Calculated properties

In3AlAs4 [No. 215], Ge at the As position (Ge_As) / the study of a defect (r2SCAN+rVV10, along one configuration coordinate) / defect's Huang-Rhys factor 7.4 / room-temperature width of the acceptor's emission band 0.22 eV